Simulation summary

[r2SCAN+U] NiCa4O6 in R-3c: bulk modulus K = 125 GPa
[r2SCAN with spin–orbit coupling] C12H8N6O2S2 in P-1: spin splitting ΔEVB = 0.00 meV, k-linear spin-splitting coefficient of the valence band = 0.00 eV Å, spin splitting of the conduction band = 0.00 meV, spin-splitting strength α in the conduction band = 0.00 eV Å